Calculated properties

Compound	Space group	System	Method	Remark	Result
NaAcPo$_2$(11$\bar{2}$0) surface	R$\bar{3}$m	slab thickness = 9.6 Å	MGGAC	-	ionization energy 4.8 eV
MnNi$_2$Al$_3$(1 1 0) surface	P4/mmm	slab thickness = 4.0 Å	DFT-LDA	-	work function 4.7 eV
SrInP(1 0 0) surface	P4/nmm	slab thickness = 8.6 Å	DFT (PBEsol)	-	surface energy 0.8 J/m2
Ni$_2$Rh$_2$Pd	Immm	-	HSE06 hybrid DFT	doubtful: the cell isn't fully relaxed	density of states within about 0.4 eV of the Fermi level 0.463 states/eV per atom; spin polarisation near the Fermi level -53.42 %; largest spin moment on one atom 1.241 μB; energy of mixing from Rh4Pd and Ni4Pd in the Immm structure -64.42 meV/atom
Cu2SiSeTe2	Cmc21	-	WC	-	computed smallest direct gap 0.517 eV
NaAsS$_2$(0 0 1) surface	C2/c	slab thickness = 8.2 Å	vdW-DF2	doubtful: it includes the strain energy of another functional's geometry	surface energy 0.2 J/m2
TaV$_2$Ge$_6$	C222	-	MACE-MPA-0 (machine-learned potential)	without LO-TO splitting	highest zone-center phonon frequency 266 cm-1
FeTaO$_4$	C2/m	-	DFT (PBEsol)	-	volume 13 Å³/atom
BaOsCoO$_6$	P312	$\mathrm{Ba_{i}}^{0}$, relative to the pure elements, supercell of 27 atoms	DFT (PBEsol)	doubtful	formation energy -2.1 eV
Hf$_4$ZrS$_5$Se$_5$	Cm	two-dimensional crystal, 1-layer	r2SCAN+rVV10	-	computed smallest direct gap 1.091 eV
CaPtAs(11$\bar{2}$0) surface	P$\bar{6}$m2	slab thickness = 6.3 Å	PET-MAD-S 1.6 (machine-learned potential)	-	surface energy 1.1 J/m2
K3TaNb2O9	Pm	S substituting for O (site 3 of 9), 1 in 18	RS-DDH	-	computed widest gap near the Fermi level 2.760 eV; computed gap between filled and empty levels 2.760 eV